DFT results

Crystal & Symmetry & Case & Theory & Remark & Result \\
\hline
fluorite-type In$_2$Pt & - & - & DFT-PBEsol & doubtful & density of states within about 0.4 eV of the Fermi level 0.347 states/eV per atom \\
Zr2TiTe6 & C2/m & - & r2SCAN+rVV10 & without LO-TO splitting & top optical phonon 240 cm⁻¹ \\
MgAs$_2$O$_6$ & P$\bar{3}$1m & under uniaxial strain of -2.4% in the [11$\bar{2}$0] direction & DD-r2SCANH & - & calculated band gap 7.31 eV \\
NbTlNa$_2$O$_4$ & I$\bar{4}$2m & (001) in-plane biaxial strain of -2% & DFT-r2SCAN & without LO-TO splitting & top optical phonon 811 cm⁻¹ \\
CaGe$_4$O$_9$ & C2 & (010) in-plane biaxial strain of -0.5% & DFT-r2SCAN & - & longest distance from Ca to its first shell of neighbours 2.566 Å; strain normal to the (010) plane 0.473 % \\
Mg$_2$B & P$\bar{3}$m1 & - & DFT-PBEsol & - & bulk modulus 66 GPa \\
Sn$_6$SiC & P3m1 & (0001) in-plane biaxial strain of +0.75% & DFT-HSE06 & - & calculated band gap 0.00 eV \\
MnZn2CoSe4 & P-42m & - & AM05 & - & density of states within about 0.2 eV of the Fermi level 0.755 states/eV per atom; spin polarisation near the Fermi level -11.03 %; largest spin moment on one atom 3.977 μB \\
tetraarsenic pentasulfide & P2$_1$ & - & vdW-DF-C09 & - & mean electron mass 0.80 electron masses \\
Ni$_2$ZrSi$_2$ & I4/mmm & under 10 GPa pressure & DFT-HSE06 & - & lowest optical phonon at the zone centre (negative if imaginary) 187.4 cm⁻¹ \\
MnGe$_2$SeTe$_2$ & P3m1 & - & DFT (LDA) & not the ground state & elastic constant C33 89.93 GPa; elastic constant C44 36.43 GPa; Poisson's ratio (Hill average) 0.273 \\
C5N4 & R3c & - & r2SCAN+D3(BJ) & - & volume 14.1 Å³ per atom \\